Calculated properties

With HSE06+D3(BJ), we obtain for a 2D slab of Ga2In2Se3Te (remark: doubtful) an IP of 5.75 eV. Calculations on a (010)-oriented TiNb3O8 surface in #65 (t_film = 3.5 Å) with r²SCAN yield a density of states within about 0.2 eV of the Fermi energy of 0.548 states/eV per atom. With rev-vdW-DF2, we obtain for a substitutional P impurity at the Te site (next to 6 Ge) in Sc2Ge2Te5 in #164 (1 in every 20 substituted) a substitution energy E_sub of 0.57 eV. With HSE06, we obtain for MgZn2Se3 in P3m1 a computed bandgap energy of 2.65 eV. With PBE+D3(BJ), we obtain for a neutral monovacancy in t-Se (27-atom supercell, referenced to the pure elements) (remark: doubtful: it relaxed to a cell whose proportions differ from the given one's by over 8%) a formation energy E_f of 1.41 eV. Calculations on a (001)-oriented Ni3Pd2 surface in #12 (t_film = 5.5 Å) with GGA-PBE yield a surface energy per unit area of 1.81 J/m2. Calculations on a (001)-oriented FeSi-type SnRh surface (t_film = 10.2 Å) with LDA yield a surface energy per unit area of 1.28 J/m2. Calculations on a substitutional Ge impurity at the Ga site (site 1 of 2) in InGa2P3 in #156 (1 in every 8 substituted) with GGA-PBEsol (remark: doubtful) yield a substitution energy E_sub of 1.36 eV.